Simulation summary

We ran r²SCAN on intermetallic Au<sub>2</sub>Cu<sub>3</sub> (space group No. 166) and found that its resistivity times mean free path, ρλ (along c) is 11.00 10⁻¹⁶ Ω m². When BaCu2As2 (space group P4/mmm) (on the lattice of BaPd2As2) is calculated with PBEsol, the resistivity times mean free path, ρλ (along c) is 11.97 10⁻¹⁶ Ω m². When magnesium zirconium carbide (MgZr<sub>2</sub>C) (space group No. 166) (on the lattice of MgTi2C) is calculated with r²SCAN, the resistivity times mean free path, ρλ (along c) is 32.88 10⁻¹⁶ Ω m². When intermetallic BaAu<sub>2</sub>Al<sub>3</sub> (space group No. 191) is calculated with r²SCAN, the resistivity times mean free path, ρλ (along c) is 12.46 10⁻¹⁶ Ω m². We ran PBEsol on intermetallic AuAg<sub>2</sub>Sn (space group No. 156) and found that its resistivity times mean free path, ρλ (along c) is 11.79 10⁻¹⁶ Ω m². We ran r²SCAN on AlLaZnIn2 (space group I-4m2) and found that its resistivity times mean free path, ρλ (along c) is 36.52 10⁻¹⁶ Ω m². When calcium gold silicide (CaAuSi) (space group No. 129) (on the lattice of CaRhSi) is calculated with r²SCAN, the resistivity times mean free path, ρλ (along c) is 37.09 10⁻¹⁶ Ω m². We ran r²SCAN on La3Al (space group I4/mmm) and found that its resistivity times mean free path, ρλ (along c) is 11.94 10⁻¹⁶ Ω m².